Computed values

Si (silicon), Se–Au defect pair (Se_{Si}–Au_{Si}), charge +1, spin 1, about C3v symmetry, nucleus: Si with 4 Si at 2.35 to 2.36 Å, 5.84 Å from the atom with the most spin, mean of 3 alike by r2SCAN on HSE06 geometries (remark: the ground state is unsure) -> net spin on the atom (in its Voronoi cell) 0.021 electrons
a-HfO2-coated WSe2 monolayer, O atom (bonded to 3 Hf at 2.07 to 2.19 Å; 4.1 Å from the defect's centre; 3.0 Å into the amorphous HfO2 from the interface) at an O vacancy (charge +2; 1.5 Å into the amorphous HfO2 from the interface) in a stack by r2SCAN ΔSCF on HSE06+D3(BJ) geometries (remark: atoms' shifts narrowly missed their lab check; one small model of the interface; includes a wider rearrangement of the stack) -> core-level O 1s binding-energy shift (relative to the same atom without the defect) 0.70 eV
W substituting for Al at the Σ3 (111)[1-10] symmetric tilt grain boundary in CsCl-type NiAl, 1.76 solute atoms per nm² by LAK + Landauer transport (remark: the same calculation in r2SCAN missed its lab check on pure metals' clean boundaries; may not be converged) -> specific resistance added to the clean boundary's 0.632 fΩ m², specific resistance 1.35 fΩ m², mean electron reflection probability 59.3 %, Landauer conductance per area 0.4391 ×10¹⁵ S/m²
In-Ga-Zn oxide (amorphous, 1:3:2 metal atomic ratio), O atom (neighbours Zn at 1.93 Å (which has 4 O), Zn at 1.98 Å (4 O), Zn at 1.99 Å (4 O), Zn at 2.00 Å (4 O)), sample 7, generated by quenching, no defect introduced, smeared by 1 eV, energy axis anchored to the peak position measured for ZnO by r2SCAN with a full core hole (remark: not checked against measurements; a learned potential made the glass) -> peak cross-section of the O K-edge absorption (1st of 3 peaks) 0.97 Mb, peak cross-section of the O K-edge absorption (2nd of 3 peaks) 1.29 Mb, peak cross-section of the O K-edge absorption (3rd of 3 peaks) 0.39 Mb
individual Zn atom on an uncovered GaAs(110) substrate by rev-vdW-DF2 (remark: the same calculation in r2SCAN+rVV10 missed its lab check on metal adatoms) -> adsorption energy from the free atom (negative if bound) -0.672 eV
cation-deficient wurtzite AlN with 2.08% of cation sites vacant to compensate Hf on 6.25% of cation sites, (0001)-oriented film at -1% biaxial strain, single Al44Hf3N48 special quasirandom structure, lowest unconstrained polarization-switching path found for 48 formula units by DFT (LDA) (remark: not checked against measurements) -> switching barrier 85.4 meV per formula unit
AlN (aluminum nitride), Ge–C defect pair (Ge_{Al}–C_{N}), q = 0, point group Cs by PBEsol at r2SCAN's lattice -> bond length C-Ge (at the defect) 1.847 Å
ZnO (zinc oxide), N–Li defect pair (N_{O}–Li_{Zn}), charge -1, spin 1/2, about C3v symmetry, nucleus: N with 3 Zn at 1.92 to 1.93 Å and 1 Li at 2.32 Å, part of the defect and with the most spin by DD-PBE0 on HSE06 geometries -> isotropic ¹⁴N hyperfine coupling a 26.4 MHz, axial ¹⁴N hyperfine coupling b (A∥ = a + 2b) 37.7 MHz, quadrupole coupling eQVzz/h of ¹⁴N 5.34 MHz, net spin on the atom (in its Voronoi cell) 0.840 electrons
initially bare amorphous HfO2, then modified (O replaced by 2 F: 2.5 per nm²), recoil ejection of HfF from the surface, kick along the outward normal to the group HfF as a whole with ligands that it shared with its neighbours, which has 3 Hf-O, 3 Hf-F and 1 F-Hf bonds to the surface and whose Hf lies 2.83 Å below the highest atom, 1.19 nm² cell at 0 K, one trajectory after a recoil of 17.96 eV, the departing fragment being the kicked atoms with any ligands that hung on them, less any that have broken away by r2SCAN molecular dynamics (remark: may be off, as the trajectory didn't conserve energy well; a learned potential made the glass) -> force pulling the departing fragment back (at 14.07 fs) 8.28 eV/Å, force pulling the departing fragment back (at 26.33 fs) 8.05 eV/Å, force pulling the departing fragment back (at 42.69 fs) 5.90 eV/Å, force pulling the departing fragment back (at 63.1 fs) 3.20 eV/Å, force pulling the departing fragment back (at 87.46 fs) 3.51 eV/Å, force pulling the departing fragment back (at 115.94 fs) 2.64 eV/Å
bilayer of α-In2Se3-type In2Te3 (fourfold side down) in AbBcA AcCbA stacking, stacking order: bottom → top, anions: uppercase by HSE06-D3(BJ) on r2SCAN+rVV10 geometries (remark: not checked against measurements; a layer's own planes slip at some shifts, so it may keep its form only by symmetry) -> electrostatic potential step (vacuum above minus below) -1998.8 mV
4H-silicon carbide, F–Si defect pair (F_{i}–Si_{C}), h configuration on the C sublattice, M(q = 0) = 1 μ_B, M(q = -1) = 0 μ_B by DD-r2SCAN (remark: one charge is never the lowest (negative U); such barriers missed their lab check, and real ones can be far lower) -> classical capture barrier from the configuration-coordinate curves (electron capture at charge 0) 1.49 eV, Marcus capture barrier (electron capture at charge 0) 0.88 eV, Marcus capture barrier (hole capture at charge -1) 0.17 eV
aqueous cleavage of the Si-P bond of SiF3-PH2 (a cluster model of phosphorus-doped silicon) by HF, 3 added explicit waters, c(etchant) = 1 mol/L, along the associative path by ωB97M-V/SMD//B3LYP-D4 (remark: this method missed its lab check) -> electronic energy of the reactant complex relative to the separated reactants -18.8 kJ/mol, electronic energy of the first transition state relative to the separated reactants (Si-F forms and 2 H transfers) -14.8 kJ/mol, electronic energy of the first intermediate relative to the separated reactants (adduct) -54.8 kJ/mol, electronic energy of the second transition state relative to the separated reactants (2 H transfers) -9.3 kJ/mol, electronic energy of the second intermediate relative to the separated reactants (adduct) -62.7 kJ/mol, electronic energy of the third transition state relative to the separated reactants (Si-O forms) -57.9 kJ/mol